{"compound": "ZrN", "space_group": "I4/mmm, tetragonal", "system": "neutral B at an interstitial site (Bᵢ), biaxially strained by +1.6% in the (001) plane, supercell of 32 atoms, zirconium-rich", "method": "optB88-vdW", "remark": "doubtful: it includes the strain energy of another functional's geometry", "formation energy [eV]": 4.0}
{"compound": "(10-11)-oriented Ti₂Au₂C surface", "space_group": "R-3m, rhombohedral", "system": "5.2 Å thick film", "method": "r2SCAN+SOC", "work function [eV]": 3.9}
{"compound": "Cd₂Zn₂S₃Se", "space_group": "Amm2, orthorhombic", "system": "Hg dopant on a Zn site (HgZn), substituted fraction x = 1/8", "method": "GW (G₀W₀@r2SCAN)", "theoretical widest gap near the Fermi level [eV]": 1.741, "theoretical gap between filled and empty levels [eV]": 1.741}
{"compound": "PtAu3", "space_group": "P-6m2", "method": "HISS", "density of states within about 0.2 eV of the Fermi level [states/eV per atom]": 0.290, "mean Fermi velocity [10⁵ m/s]": 12.05}
{"compound": "Ir₂Rh₉Co", "space_group": "P4/mmm, tetragonal", "system": "neutral B at an interstitial site (Bᵢ), cell size N_atoms = 48", "method": "r²SCAN", "remark": "not the ground state", "largest shift of a host atom [Å]": 0.142}
{"compound": "(100)-oriented ordered In₀.₄Al₀.₆N surface", "space_group": "C2, monoclinic", "system": "10.9 Å thick film", "method": "HISS", "ionization potential [eV]": 4.7}
{"compound": "Zn₃SbI₃", "space_group": "Pm, monoclinic", "system": "Bi dopant on a Sb site (BiSb), substituted fraction x = 1/4", "method": "PBEsol", "theoretical widest gap near the Fermi level [eV]": 0.787, "theoretical gap between filled and empty levels [eV]": 0.787}
{"compound": "RbTlS", "space_group": "C2/m", "system": "neutral Tl-on-S antisite, 36-atom cell", "method": "vdW-DF-cx", "net spin moment of the cell [μB]": 1.002, "largest spin moment on one atom [μB]": 0.291}
{"compound": "(100)-oriented GdInO₃ surface", "space_group": "Pnma, orthorhombic", "system": "8.8 Å thick film", "method": "PBEsol", "ionization potential [eV]": 5.7}
{"compound": "(11-20)-oriented Sr₂PdCuAs₂ surface", "space_group": "P-6m2, hexagonal", "system": "4.2 Å thick film", "method": "PBEsol", "surface energy [J/m²]": 1.0}
{"compound": "(11-20)-oriented CuGaSn surface", "space_group": "R-3m, rhombohedral", "system": "10.7 Å thick film", "method": "PBEsol", "work function [eV]": 4.4}
{"compound": "Sn₂PtSe₆", "space_group": "C2/m, monoclinic", "system": "freestanding sheet, 2L", "method": "HSE06", "theoretical band gap [eV]": 1.5}
{"compound": "Ag3Pd3Cd2", "space_group": "Fmmm", "method": "PBEsol", "formation energy [eV per atom]": -0.2}
{"compound": "MnFeGe", "space_group": "Pmmn, orthorhombic", "method": "r²SCAN", "density of states within about 0.2 eV of the Fermi level [states/eV per atom]": 0.460, "spin polarisation near the Fermi level [%]": -38.31, "largest spin moment on one atom [μB]": 3.358}
{"compound": "W₂RuAl₅", "space_group": "P4/mmm, tetragonal", "system": "Ge dopant on an Al site (GeAl) (next to 8 Al and 4 W), substituted fraction x = 1/20", "method": "r²SCAN", "lattice constant a [Å]": 3.795, "lattice constant c [Å]": 8.228, "mean distance from the doped site to its 12 nearest neighbours [Å]": 2.777, "change in volume per atom [%]": 0.227}
{"compound": "AgBC4N4", "space_group": "P-43m", "method": "DD-RSH-CAM", "theoretical widest gap near the Fermi level [eV]": 9.172, "theoretical gap between filled and empty levels [eV]": 9.172}
{"compound": "rock salt YS", "space_group": "Fm-3m, cubic", "system": "Cl dopant on a S site (ClS), substituted fraction x = 1/16", "method": "PBEsol", "density of states within about 0.4 eV of the Fermi level [states/eV per atom]": 0.459}
{"compound": "Cs2ZrCl6", "space_group": "Fm-3m", "system": "(110) surface, 14.6 Å film", "method": "HSE06", "ionization potential [eV]": 8.1}
{"compound": "Cs₅HF₄", "space_group": "I4/m, tetragonal", "method": "PBEsol+D3(BJ)", "mean electron effective mass [electron masses]": 0.77}
{"compound": "NbTa₈", "space_group": "I4/mmm, tetragonal", "method": "HSE06", "formation energy [eV per atom]": 0.0}
{"compound": "(100)-oriented Hf₃Zr₂Ti₂N₇ surface", "space_group": "C2/m, monoclinic", "system": "9.8 Å thick film", "method": "LDA", "density of states within about 0.2 eV of the Fermi level [states/eV per atom]": 0.398}
{"compound": "(110)-oriented Fr₄HfTe₄ surface", "space_group": "I-42m, tetragonal", "system": "16.4 Å thick film", "method": "r²SCAN", "surface energy [J/m²]": 0.2}
{"compound": "Ti3VC2N2", "space_group": "C2/m", "method": "PET-OMat-S (machine-learned potential)", "volume [Å³ per atom]": 10}
{"compound": "Ta₃NbV₂C₆", "space_group": "P3m1, trigonal", "system": "neutral C vacancy defect (Va_C) (site 6 of 6), cell size N_atoms = 48", "method": "HSE12", "density of states within about 0.4 eV of the Fermi level [states/eV per atom]": 0.266}